First-principles data

ordered Zr0.8Ti0.2N (I4/m) / DFT-LDA / theoretical E_gap: 0.0 eV
MgCdTa2Cu8 (P-4m2) / r2SCAN meta-GGA / theoretical E_gap: 0.0 eV
CoPd2Al3 (P4/mmm) / HSE06 hybrid DFT / theoretical E_gap: 0.0 eV
GaAl2P3 (Cmc21), (110) face, t_film = 7.6 Å / HISS+SOC / theoretical E_gap: 2.9 eV
BaAu3Si (R3m), (11-20) face, t_film = 10.1 Å / DFT-LDA / theoretical E_gap: 0.0 eV
Ba3Ti2O6 (I4/mmm), (101) face, t_film = 11.7 Å / HSE06 hybrid DFT / theoretical E_gap: 0.0 eV
α-thorium(IV) chloride, (100) face, t_film = 12.9 Å / HSE06 hybrid DFT / theoretical E_gap: 5.5 eV
CdZn2O3 (Cc), (010) face, t_film = 10.1 Å / BEEF-vdW / theoretical E_gap: 0.8 eV
RbMnVCl6 (P312), (11-20) face, t_film = 6.3 Å / HSE06 hybrid DFT / theoretical E_gap: 3.1 eV
SrRhZnIn (R3m), (11-20) face, t_film = 6.6 Å / HSEsol / theoretical E_gap: 0.0 eV
BeZn3S4 (I-42m) / r2SCAN meta-GGA / theoretical E_gap: 3.4 eV
MnSn (P6/mmm), (10-10) surface, 12.3 Å film / HSE06 hybrid DFT / theoretical E_gap: 0.0 eV
Fe3Co4, thin (001)-oriented layer, parent-cubic {100} orientation, thickness of about 10 Å, with replacement of the outermost cobalt by manganese / HISS / theoretical E_gap: 0.0 eV
K2CdSnS4 (C2) / DFT (PBEsol) / theoretical E_gap: 1.9 eV [experimental value: K2CdSnS4 (monoclinic): band gap 2.2 eV]
TaMo (P4/nmm), (100) face, t_film = 8.0 Å / HSE12s / theoretical E_gap: 0.0 eV
La3Cu2Sn2 (Immm) / HSE06 hybrid DFT / theoretical E_gap: 0.0 eV
Hf2ZrTiSe8 (P2/m) / HISS+SOC / theoretical E_gap: 0.8 eV
Ti2PS2 (R-3m), free-standing 2D crystal, 1L / HISS / theoretical E_gap: 0.0 eV
Pb4SnSSe4 (R3m), (11-20) face, t_film = 6.4 Å / HSE06 hybrid DFT / theoretical E_gap: 1.0 eV
dirubidium oxide (R-3m), (11-20) face, t_film = 6.3 Å / HSE06 hybrid DFT (remark: doubtful: the cells may differ in a second way, such as a distortion that only some of them made, so their differences needn't come from the stated change) / theoretical E_gap: 1.2 eV
PtNi2Cu3 (P3m1), (11-20) face, t_film = 3.9 Å / HISS / theoretical E_gap: 0.0 eV
Sc5ZrRu6 (Immm), (001) face, t_film = 20.2 Å / HSE06 hybrid DFT / theoretical E_gap: 0.0 eV
U2Ir2Sn (P4/mbm) / r2SCAN meta-GGA / theoretical E_gap: 0.0 eV
ZrIr2Si (Cmcm), (001) face, t_film = 6.9 Å / v2-sregTM / theoretical E_gap: 0.0 eV
CdHg3ZnTe5 (R3m) / BEEF-vdW / theoretical E_gap: 0.0 eV
TiNb4 (I4/m) / DFT (PBEsol) / theoretical E_gap: 0.0 eV
Mg3Pd4Al2 (P-3m1), (11-20) surface, 8.7 Å film / rev-vdW-DF2 / theoretical E_gap: 0.0 eV
CN, thin (010)-oriented layer, ~11 Å thick, outermost C replaced by Ge / HISS / theoretical E_gap: 0.0 eV
Hf3S2SeTe3 (R3) / rVV10 / theoretical E_gap: 0.0 eV
WIr2Ga (P4/mmm), (110) surface, 8.0 Å film / HSEsol+SOC / theoretical E_gap: 0.0 eV
Ca2AlF8 (C2/m), (100) face, t_film = 13.1 Å / WC / theoretical E_gap: 0.0 eV
Ca2CdAsBi (Cmc21), (010) surface, 8.1 Å film / DFT-LDA / theoretical E_gap: 0.6 eV